Within r2SCAN, ZrTa2N(110) surface (P4/nmm, no. 129) is found to have a surface energy of 2.22 J/m². Within r2SCAN, for the best-conducting or the mean polarisation, HoMnGe (Pnma, no. 62) (remark: above a zero of ε1 at 0.23 eV that is too damped to count) is found to have an energy of the lowest plasmon for the best-conducting or the mean polarisation of 15.62 eV. NaLaScSbO6 (P2_1, no. 4) was studied in HSE06, where its calculated least direct gap equals 5.95 eV, its calculated band gap with spin-orbit coupling equals 5.92 eV, its density equals 5.59 g/cm³ and its energy above competing phases equals -9 meV/atom. Within r2SCAN, Y2Ga3 (Cmcm, no. 63) is found to have a volume of 22.1 Å³ per atom. phenacite-type Ge3N4 was studied in r2SCAN, where its lattice thermal conductivity in its best direction at 300 K by the Boltzmann equation in r2SCAN equals 104.25 W/(m K). Within r2SCAN, K5AuP2 (P6_3/mmc, no. 194) is found to have a magnetic moment of 0.00 μB per atom. CaCl2-type PtO2 was studied in r2SCAN, where its formation energy equals -0.62 eV per atom. When PtO2 (phase not stated) is measured, the formation enthalpy is -133.98 kJ/mol, or -0.46287 eV/atom (298 K). Within r2SCAN, spinel Hf3N4 is found to have a lattice thermal conductivity in its best direction at 300 K by the Boltzmann equation in r2SCAN of 12.19 W/(m K).